Calculated properties

tetragonal F10Fr4Np (I4/m), 237Np nuclear gamma resonance (NGR) spectrum by r2SCAN => Np IS vs. NpAl2 -57 mm/s
monoclinic NpPbS4Tl2 (P2/m), 237Np nuclear gamma resonance (NGR) spectrum by r2SCAN+rVV10 => Np IS vs. NpAl2 -2 mm/s